Simulation summary

## isolated Ni⁰–In⁰ atom pair, lowest electronic state found, relative to the separate atoms
scalar-relativistic Hartree-Fock results
remark: not checked against measurements
interaction energy at a separation of 0.3 Å: 8608.0 eV
interaction energy at a separation of 0.35 Å: 5792.7 eV
interaction energy at a separation of 0.4 Å: 4035.1 eV
interaction energy at a separation of 0.45 Å: 2913.6 eV
interaction energy at a separation of 0.5 Å: 2099.1 eV
interaction energy at a separation of 0.6 Å: 1106.2 eV

## isolated P⁰–Sb⁰ atom pair, lowest electronic state found, relative to the separate atoms
scalar-relativistic LDA results
remark: not checked against measurements; the basis may hold a barely bound electron too tightly
interaction energy at a separation of 0.4 Å: 2620.8 eV

## isolated Kr⁰–Mo⁰ atom pair, lowest electronic state found, relative to the separate atoms
scalar-relativistic MP2 results
remark: not checked against measurements; less sure, as one determinant describes the pair poorly
interaction energy at a separation of 2 Å: 4.432 eV

## isolated B⁰–La⁰ atom pair, lowest electronic state found, relative to the separate atoms
scalar-relativistic r2SCAN results
remark: not checked against measurements; r2SCAN's free La atom has a configuration that isn't the lowest in CCSD(T)
interaction energy at a separation of 1.4 Å: 6.404 eV
interaction energy at a separation of 1.5 Å: 2.960 eV
interaction energy at a separation of 1.6 Å: 0.654 eV
interaction energy at a separation of 1.8 Å: -1.776 eV
interaction energy at a separation of 2 Å: -2.594 eV